DFT results

| formula | space group | method | result |
|---|---|---|---|
| Ra3Co2H12 | #164 | r2SCAN | Vzz(Co) -0.45 ×10²¹ V/m²; Co-site field-gradient asymmetry parameter 0.00; magnitude of the Co quadrupole coupling constant 4.56 MHz; highest pure quadrupole resonance frequency of cobalt 0.977 MHz |
| Nb7Fe6B8 | #175 | r2SCAN | Vzz(Fe) -1.66 ×10²¹ V/m²; Fe-site field-gradient asymmetry parameter 0.87 |
| Zr6Zn5Al | #71 | r2SCAN | Vzz(Al) -0.16 ×10²¹ V/m²; Al-site field-gradient asymmetry parameter 0.58; magnitude of the Al quadrupole coupling constant 0.585 MHz; highest pure quadrupole resonance frequency of aluminum 0.166 MHz |
| CaHfSb2 | #160 | r2SCAN+rVV10 | Vzz(Ca) -1.66 ×10²¹ V/m²; Ca-site field-gradient asymmetry parameter 0.00; magnitude of the Ca quadrupole coupling constant 1.64 MHz; highest pure quadrupole resonance frequency of calcium 0.352 MHz; Vzz(Hf) -7.80 ×10²¹ V/m²; Hf-site field-gradient asymmetry parameter 0.00 |